DFT results

Formula & Space group & System & Functional & Remark & Formation enthalpy [eV] \\
\hline
Ga2CoRu & Fm-3m, cubic & neutral Ru-on-Ga antisite defect, 32-site supercell, all Δμ = 0 relative to the elemental phases & SevenNet-0 (machine-learned potential) & - & 1.0 \\
BiZnCu & F-43m, cubic & neutral Cu vacancy defect, 24-site supercell, all Δμ = 0 relative to the elemental phases & r2SCAN+SOC & doubtful & -0.2 \\
ScGe2TaO8 & I-4, tetragonal & neutral Ta-on-Ge antisite defect (site 1 of 2), 24-site supercell, all Δμ = 0 relative to the elemental phases & r²SCAN & - & -2.3 \\
AlIn7Ba2 & P-4m2, tetragonal & neutral In-on-Al antisite defect, 40-site supercell, all Δμ = 0 relative to the elemental phases & GGA-PBEsol & - & -0.3 \\
WTaTi3C5 & R3m, rhombohedral & neutral Ta vacancy defect, 40-site supercell, all Δμ = 0 relative to the elemental phases & MS-B86bl & doubtful: it includes the strain energy of another functional's geometry & 6.2 \\
CaP2N4 & Cc & neutral P-on-N antisite (site 3 of 4), 28-atom cell, from the pure elements & PET-OMat-S (machine-learned potential) & - & 4.0 \\
NiRuCa2Ge2 & P-4m2, tetragonal & neutral Ge-on-Ru antisite defect, 24-site supercell, all Δμ = 0 relative to the elemental phases & MS0 & doubtful: it includes the strain energy of another functional's geometry & 0.7 \\
VFe4Au & F-43m & neutral Fe vacancy, 24-atom cell, from the pure elements & GGA-PBEsol & doubtful & 1.7 \\
Ga2BP3 & P3m1 & neutral Ga vacancy (site 4 of 4), 48-atom cell, from the pure elements & SCAN & doubtful: it includes the strain energy of another functional's geometry & 3.3 \\
Ba2Mg6Ge3 & P31m & neutral N interstitial, 33-atom cell, from the pure elements & HSE & doubtful: it includes the strain energy of another functional's geometry & -0.9 \\
In12MgCa3 & P4/mmm, tetragonal & neutral Ca vacancy defect (site 1 of 2), 32-site supercell, all Δμ = 0 relative to the elemental phases & r2SCAN+SOC & doubtful & 2.0 \\
Ga2O3 & R3m & neutral O vacancy (site 2 of 3), 35-atom cell, Ga-rich & r²SCAN & - & 0.4 \\